Within PBEsol, a two-dimensional crystal of Hf$_2$TaS$_2$Se$_4$ (+0.75% biaxial strain in its plane) is found to have a work function of 5.06 eV. Within PBE, a two-dimensional crystal of palladium tantalum niobium sulfide (PdTaNbS$_6$) is found to have a work function of 5.61 eV. Within LDA, a two-dimensional crystal of Pt$_3$Se$_4$Te$_2$ (remark: doubtful) is found to have a work function of 5.08 eV. A sheet of CrTe2 was studied in PBE, where its work function equals 5.04 eV. Within PBE, a two-dimensional crystal of niobium tungsten oxide (NbW$_3$O$_8$) is found to have a work function of 7.29 eV. Within MS2, a two-dimensional crystal of titanium bromide (TiBr$_3$) (-0.75% biaxial strain in its plane) (remark: doubtful: the run may have ended in a false, metastable or unconverged electronic or spin state) is found to have a work function of 5.19 eV. Within r2SCAN, a sheet of ZrPtSe3Te (remark: doubtful) is found to have a work function of 4.59 eV. Within PBE, a sheet of WNbTe4 (isotropic in-plane strain of +2%) is found to have a work function of 4.87 eV. Within LDA, a sheet of NbS2 (-1.5% uniaxial strain in its plane, at right angles to a shortest lattice vector) is found to have a work function of 6.37 eV. Within PBE, a two-dimensional crystal of SnSTe (on the lattice of MoSTe) (remark: doubtful) is found to have a work function of 5.50 eV. Within PBEsol, a sheet of TaMoSe3Te (+2% biaxial strain in its plane) (remark: doubtful) is found to have a work function of 5.47 eV. Within PBE, a two-dimensional crystal of Nb$_2$S$_3$Se (remark: doubtful) is found to have a work function of 5.97 eV. Within WC, a two-dimensional crystal of C is found to have a work function of 4.32 eV. Within PBEsol, a two-dimensional crystal of copper chloride (CuCl$_2$) (+1% biaxial strain in its plane) (remark: doubtful) is found to have a work function of 6.44 eV. Within PBEsol, a two-dimensional crystal of vanadium zirconium titanium sulfide (VZrTiS$_6$) is found to have a work function of 5.92 eV. Within PBEsol, a sheet of TiMoSe2Te2 (on the lattice of WMoSe2Te2) is found to have a work function of 4.60 eV. A two-dimensional crystal of zirconium tin selenide (ZrSnSe$_4$) was studied in PBEsol, where its work function equals 5.73 eV. Within RPBE, a two-dimensional crystal of Ni$_2$PClBr$_2$ (+3% uniaxial strain in its plane, at right angles to a shortest lattice vector) (remark: doubtful) is found to have a work function of 5.71 eV. A two-dimensional crystal of tantalum tungsten selenide (TaWSe$_4$) (+0.75% biaxial strain in its plane) was studied in LDA, where its work function equals 5.59 eV. Within PBE, a two-dimensional crystal of WPI (-1.5% biaxial strain in its plane) (remark: doubtful) is found to have a work function of 3.04 eV. Within r2SCAN, a two-dimensional crystal of WSnS$_3$Se (remark: doubtful) is found to have a work function of 6.00 eV. A sheet of CuTe (+0.5% biaxial strain in its plane) was studied in r2SCAN, where its work function equals 4.55 eV. Within PBE, a two-dimensional crystal of tantalum selenide (TaSe$_2$) is found to have a work function of 5.39 eV. A two-dimensional crystal of molybdenum selenide (MoSe$_2$) was studied in r2SCAN, where its work function equals 5.37 eV. A two-dimensional crystal of cadmium tungsten molybdenum oxide (CdWMoO$_6$) was studied in LDA, where its work function equals 4.86 eV. Within PBEsol, a two-dimensional crystal of niobium telluride (NbTe$_2$) is found to have a work function of 5.03 eV. A two-dimensional crystal of Re$_2$S$_3$Se was studied in PBEsol (remark: doubtful), where its work function equals 4.33 eV. Within r2SCAN+rVV10, a two-dimensional crystal of TiPtSTe$_3$ (+0.75% biaxial strain in its plane) (remark: doubtful) is found to have a work function of 4.48 eV. Within PBE, a two-dimensional crystal of titanium tin selenide (TiSnSe$_4$) (+1.2% biaxial strain in its plane) is found to have a work function of 5.90 eV. Within r2SCAN, a two-dimensional crystal of TiSTe (+3% uniaxial strain along a shortest lattice vector) (remark: doubtful) is found to have a work function of 5.02 eV. Within PBEsol, a two-dimensional crystal of copper oxide (CuO) is found to have a work function of 4.99 eV. A two-dimensional crystal of titanium telluride (TiTe$_2$) was studied in r2SCAN, where its work function equals 4.99 eV.